When Mn at the Σ5(001) twist GB in fcc Ir (substitutional (Ir replaced), solute loading 2.71 atoms per nm²) is calculated with PBEsol, the magnetic moment of the Mn solute is 3.31 μ_B. We ran PBEsol on Mn solute at the Σ9 (221)[1-10] STGB in fcc Rh (substitutional (Rh replaced), solute loading 2.31 atoms per nm²) and found that its magnetic moment of the Mn solute is 3.06 μ_B. When Mn-for-Ti substitution at the (131) twin boundary of C54-TiSi<sub>2</sub> (2.74 solute atoms per nm², axes named a < b < c) is calculated with LDA (remark: the functionals differ on the solute's moment), the magnetic moment of the Mn solute is 0.00 μ_B.